{"formula": "Y at the coincidence interface of Cu(111) with Ta-terminated trigonal Ta2N(0001)", "case": "one solute atom per 0.72 nm², matched at 13:9 surface cells, rotated by 13.9°, Ta2N strained by -1.2% and -1.2%", "xc": "DFT (r2SCAN)", "remark": "not checked against measurements; an idealized interface, with no sites tried inside the Ta2N; the conductor would break within itself first", "free-surface segregation energy of a substitutional solute in bulk copper, segregated to the Ta2N fracture surface (negative if bound) [eV]": -1.69}
{"formula": "HF-facilitated reaction of water with Si(OH)3-Cl that breaks the Si–Cl bond in aqueous solution", "case": "3 more waters included explicitly, 1 mol dm⁻³ etchant, proceeds directly with no adduct", "xc": "DLPNO-CCSD(T)/CBS//B3LYP-D4 plus ωB97M-V/SMD solvation", "remark": "this method missed its lab check", "Gibbs free energy of the reactant complex relative to the separated reactants at 25 °C [kJ mol⁻¹]": 22.7}
{"formula": "Mo substituting for Al at the Σ5 (310)[001] symmetric tilt grain boundary in L12 Al3Sc", "case": "substituting for Al 3.3 Å from the boundary plane, one solute atom per 1.06 nm²", "xc": "DFT (r2SCAN)", "remark": "not checked against measurements", "segregation energy relative to a substitutional site in bulk Al3Sc (negative = favorable segregation) [eV]": -0.38}
{"formula": "amorphous multicomponent oxide with In, Ga and Zn cations in a mole ratio of 5:1:3", "case": "O atom (bonded to 4 In; 3.28 Å from the defect) at an O vacancy holding one H (charge +1; as H on metal; the missing O was bonded to 2 In and 2 Zn; nearest metals Zn at 1.9 Å, Zn at 2.0 Å, In at 2.2 Å, In at 2.4 Å and Ga at 3.3 Å)", "xc": "DFT (r2SCAN)", "remark": "such values missed their lab check; a learned potential made the glass", "oxygen-17 quadrupolar coupling C_Q [MHz]": -2.94, "ηQ": 0.79}
{"formula": "first Si-N cleavage intermediate (silicon nitride cluster model Si(NHSiH3)F2-NHSiH3, etching species H2PO4⁻, aqueous)", "case": "3 further explicit waters, etchant at 1 mol/L, associative path; at this point: adduct", "xc": "ωB97M-V/SMD//B3LYP-D4", "Wiberg bond order between the central Si and the leaving N": 0.72, "charge of the central Si in Knizia's intrinsic atomic orbital scheme [e]": 1.85, "intrinsic atomic orbital (IAO) charge of the departing nitrogen [e]": -1.17, "Wiberg bond index (WBI) for the new Si-O bond": 0.59}
{"formula": "hexagonal La2O3", "sg": "P-3m1", "case": "Al on La's site next to N on O's site, in its lowest form at each charge", "xc": "DD-r2SCAN", "remark": "not checked against measurements", "relaxation volume ΔV_rel of the -1 charge state, Fermi energy at the valence band edge [Å3]": -2.3, "V_rel (q = -1, EF = CBM) [Å3]": -2.8, "formation energy shift per percent of tensile biaxial (001) strain, q = -1, at EF = EV [meV/%]": 163, "dE_f/dε for uniaxial stress ∥ [100] (ε > 0 in tension, q = -1, EF = E_VBM, min. over orientations) [meV/%]": 30, "maximum strain derivative of the defect formation energy over orientations, uniaxial tension along [100], charge state -1, Fermi level at the VBM [meV/%]": 32}
{"formula": "initially clean AlN(10-10) after adsorption of 8.6 Cl atoms per nm²", "case": "reaction HCl(g) → Cl(surface) + 1/2 H2(g), 0.93 nm² slab cell", "xc": "rev-vdW-DF2//r2SCAN+rVV10", "remark": "not checked against measurements; a rebuilt layer, which a real surface needn't reach", "mean reaction energy between zero coverage and this coverage [eV]": -0.94}
{"formula": "a-SiOCN (11 at.% H, Si40O40N18C10H14 supercell)", "case": "reaction Si-C + HBr → Si-Br + H-C of one molecule with one Si-C bond, at one 1.98 Å bond picked for a low transition state and for a low product, with the attacked Si bonded to 2 O, 1 N and 1 C, and the leaving C to 2 H and 2 Si at angles of 97°, 109° and 140° to the bond, at the transition state", "xc": "r2SCAN+rVV10", "remark": "the glass is a bond-switching model", "imaginary-mode wavenumber with the rest of the host held rigid [cm^-1]": 328, "distance of the departing carbon atom from the attacked silicon atom [Å]": 2.09, "Si(attacked)–Br(molecule) distance [Å]": 3.44, "distance between the attacking molecule's bromine and the transferring hydrogen [Å]": 1.86, "d(C_leaving–H_transferred) [Å]": 1.28}
{"formula": "the gas-phase protolysis Ru(OH)2Cl2 + H2O → Ru(OH)3Cl + HCl", "xc": "transition-state theory with Eckart tunneling on PW6B95-D3(BJ)//ωB97X-D3(BJ)", "remark": "the same calculation in ωB97M-V missed its lab check on rates; overstated, as the saddle lies below the reactants", "log10 of the high-pressure-limit rate constant (cm³ molecule⁻¹ s⁻¹) at 100 °C": -14.0, "log10 of the high-pressure-limit rate constant (cm³ molecule⁻¹ s⁻¹) at 200 °C": -14.0, "log10 of the high-pressure-limit rate constant (cm³ molecule⁻¹ s⁻¹) at 300 °C": -13.9, "log10 of the high-pressure-limit rate constant (cm³ molecule⁻¹ s⁻¹) at 400 °C": -13.8}
{"formula": "Cu(100) (clean surface)", "case": "intact adsorbed hexafluoroacetylacetone (enol), θ = 0.99 nm⁻²", "xc": "r2SCAN on r2SCAN+rVV10 geometries", "adsorbate-modified work function [eV]": 5.03}
{"formula": "hydrogen interstitial close to the amorphous Y2O3/amorphous SiO2 interface", "case": "on the a-SiO2 side, 2.0 Å from interface 1, bonds: 1 O at charge +1, 1 Si at charge -1", "xc": "hybrid DFT (HSE06)", "remark": "one site in one model; includes a wider rearrangement of the stack; not converged with the cell's size; this method missed its lab check; includes rebonding", "configuration-coordinate difference ΔQ between the +1 and -1 charge states [amu^½ Å]": 18.6}
{"formula": "h-BN", "sg": "P63/mmc", "case": "B on N's site next to N on B's site, at the measured lattice, charge 0, C1 but nearly Cs symmetry, local vibrational mode: the only one, shared by the defect's B and N", "xc": "DFT (r2SCAN)", "mode frequency (harmonic) [cm^-1]": 1693, "harmonic frequency calculated in the 96-atom host supercell with one k-point [cm^-1]": 1695, "ν̃_harm (¹⁴N → ¹⁵N at the defect's N) [cm^-1]": 1670, "harmonic vibrational frequency with the defect's ¹¹B replaced by ¹⁰B [cm^-1]": 1735}